| Compound | Space group | Case | Theory | Remark | Electron band mass [mₑ] |
|---|---|---|---|---|---|
| tetragonal HfZrGe2O8 | P-42m | - | r²SCAN | - | 0.29 |
| cubic lithium zirconium iridium silicide LiZrIrSi | F-43m | - | r2SCAN-L | - | 0.47 |
| C6Cl4O2 | P21/c | - | rVV10 | doubtful | 3.50 |
| Lu2OS2 | P21/c | at 2.5 GPa | r²SCAN | - | 1.70 |
| CuAgC4N6 | Amm2 | - | r²SCAN | - | 0.41 |
| LiCa2AlSe4 | I-4 | - | r²SCAN | - | 0.38 |
| Ba2Zn2Se3S | P1 | - | GGA-PBEsol | - | 0.31 |
| hexagonal disodium peroxide (NaO) | P63/mmc | - | PBEsol+D3(BJ) | - | 0.77 |
| Cu5PO4Te | P4/nmm | - | AM05 | - | 0.25 |
| orthorhombic carbon bisulfide (CS2) | Pbcn | at 6 GPa | HISS | - | 0.73 |
| monoclinic Ge6SnSi3C6 | Pm | +2% biaxial strain in the (001) plane | r²SCAN | doubtful: two programs disagree under PBEsol | 0.31 |
| chalcopyrite MgSiP2 | I-42d | +1% uniaxial strain along [100], other dimensions held | r²SCAN | - | 0.35 |
| monoclinic InSeO3Cl | P21/m | - | r²SCAN | - | 0.45 |
| monoclinic Cd5HgS3Te3 | Cm | - | r²SCAN | - | 0.09 |
| SnSi5N8 | I-4 | - | GGA-PBEsol | - | 0.39 |
| tetragonal cesium indium selenide CsInSe | P4/nmm | - | rMS-RPBEl | - | 0.48 |